| compound | case | theory | remark | smallest bonded Ta–Ta distance [Å] | d_max(Ta–Ta) [Å] | surface–adsorbate Ta–C bond length [Å] |
|---|---|---|---|---|---|---|
| adsorbate-free Ta(110) | surface Ta atom (bonded to 10 Ta, and to 2 C of the adsorbate; 0.1 Å above the adsorbate-free surface's top heavy atom) beside reacted GaMe3 (split into CH3Ga (on Ta) and 2 × CH3 (on Ta)), surface concentration Γ = 0.81 nm⁻² | r²SCAN+rVV10 | other products may be lower | 2.81 | 3.31 | 2.45 |